Computed values

SrCu4Au8 (112) surface (space group I4/mmm, No. 139) by r2SCAN meta-GGA -> surface energy per unit area 1.07 J/m^2
Sr3Al2O6 (space group R-3m) by HSE06 hybrid DFT -> theoretical Eg (direct) 4.93 eV [lab value: Sr3Al2O6 (Pa-3): band gap 6.3 eV]
ZrTiN (space group Pmmn, No. 59) by r2SCAN meta-GGA -> theoretical band gap 0.00 eV
SrP2 (space group P21/c), (010) surface by r2SCAN meta-GGA (remark: may be polar) -> surface energy per unit area 0.83 J/m^2
KNaPrNbO5 (001) surface (space group P4/nmm, No. 129) by r2SCAN meta-GGA (remark: 4f levels left out) -> VBM depth below vacuum 4.34 eV
ordered AgAlTe1.5Se0.5 (space group C2, No. 5) by HSE06+D3 -> ΔHf -0.46 eV/atom
Mo24AuSi7 (space group Im-3, No. 204) by r2SCAN meta-GGA -> crystal density 9.50 g/cm3, ΔE vs. competing phases 18 meV atom⁻¹, crystal binding energy relative to isolated atoms 5.62 eV/atom, total DOS at the Fermi energy 0.49 per eV per atom
Tc3Ni7 (space group C2/m, No. 12) by r2SCAN meta-GGA -> ΔHf 0.07 eV/atom
GdLu3O6 (space group Ibca, No. 73), neutral point defect V_Gd by r2SCAN meta-GGA -> net magnetic moment of the vacancy supercell relative to the pristine supercell -8 μB
CuIn2AsTe2 (space group I-4m2, No. 119) by r2SCAN meta-GGA (remark: no self-trapped carrier was found) -> hole self-trapping energy 0.00 eV
CdInAsS (space group R3m, No. 160) by a search for surface states (r2SCAN+rVV10) (remark: may differ on a face or cut of like energy) -> theoretical band gap narrowing due to unoccupied surface states 0.00 eV, theoretical extension of filled surface states into the gap from the valence band edge 0.00 eV, theoretical combined extension of occupied and unoccupied surface states into the gap 0.00 eV
Ag2NiF4 (space group Pbam, No. 55) by r2SCAN meta-GGA -> maximum atomic magnetic moment μ_max 1.70 μB, saturation magnetization 0.00 T, FM stabilisation energy against the most favourable competing order -1 meV per magnetic atom
Ti5MoN6 (space group C2/m) by r2SCAN meta-GGA -> crystal density 6.07 g/cm3, ΔE vs. competing phases 34 meV atom⁻¹, crystal binding energy relative to isolated atoms 6.49 eV/atom, total DOS at the Fermi energy 0.44 per eV per atom
wurtzite zinc telluride by r2SCAN meta-GGA -> incompressibility 49 GPa [lab value: ZnTe (zincblende, F-43m): bulk modulus 51 GPa]
ThAg2 (space group P6/mmm, No. 191) by r2SCAN meta-GGA -> ΔHf -0.16 eV/atom
monoclinic indium niobate, neutral point defect V_In, In-rich growth conditions by r2SCAN+rVV10 -> defect formation enthalpy ΔHf 9.13 eV
InSbSe (space group Pnma, No. 62) by vdW-DF3-opt2 -> volume 30.0 Å³/atom
VCrGeC (01-11) surface (space group P-3m1, No. 164) by r2SCAN meta-GGA -> surface energy per unit area 1.86 J/m^2
BaAu3Si (space group I4mm, No. 107) by r2SCAN meta-GGA -> net magnetization 0.00 Bohr magnetons per atom
GdAuTe2 (space group P-42_1m, No. 113) by r2SCAN+rVV10 -> volume 28.7 Å³/atom
Sn3As4 (space group P-43m, No. 215) by r2SCAN+rVV10 -> incompressibility 45 GPa
Mg3Nb6O11 (space group P-3m1, No. 164), gap: G0W0, wavelength: 589, thickness: 500 by an independent-particle absorption spectrum with spin-orbit coupling (r2SCAN, with G0W0's shift) -> theoretical blueshift of the optical absorption onset from the electronic band gap, spin–orbit effects included 0.48 eV, refractive index at 589 nm including spin-orbit coupling 3.07, birefringence at 589 nm with SOC 0.284
Ca4Bi2O (space group I4/mmm) by r2SCAN+rVV10 -> crystal density 5.40 g/cm3, ΔE vs. competing phases -65 meV atom⁻¹, crystal binding energy relative to isolated atoms 4.16 eV/atom
spinel MgRh2O4 by r2SCAN+rVV10 -> rigidity modulus 56 GPa, elastic modulus 152 GPa
LiCa2FeN2 (space group P4_2/mnm, No. 136) by HSE06 hybrid DFT -> theoretical Eg (direct) 1.96 eV
Sc2CuSe (space group P4/nmm, No. 129) by r2SCAN+rVV10 -> crystal density 5.00 g/cm3, ΔE vs. competing phases 150 meV atom⁻¹, crystal binding energy relative to isolated atoms 4.73 eV/atom, total DOS at the Fermi energy 0.69 per eV per atom
BaAuSn3 (100) surface (space group I4mm, No. 107), slab: large by r2SCAN meta-GGA -> r²SCAN adsorption energy of O -0.442 eV
A15 trimolybdenum silicide by r2SCAN meta-GGA -> incompressibility 265 GPa
CdI2-type hafnium disulphide by a calculation of effective masses (r2SCAN on HSE06+D3's structure, without spin-orbit coupling) -> effective electron mass mn* in the direction of lowest mass 0.46 m_0, m*e along the heaviest axis 2.26 m_0, conduction-band density of states effective mass 2.02 m_0, vertical energy gap from the conduction band edge to the next band up 3.16 eV, minimum energy separation to the next conduction band for states near the CBM 2.88 eV, abs(Ec↑ − Ec↓) 0.00 eV
PdSi26C27 (space group F-43m) by r2SCANh -> ΔHf -0.21 eV/atom
PbCd16Be7O24 (space group Pm, No. 6) by r2SCANh -> volume 12.6 Å³/atom
Pd6Ag5Ga (011) surface (space group Immm, No. 71) by r2SCAN meta-GGA -> surface energy per unit area 1.32 J/m^2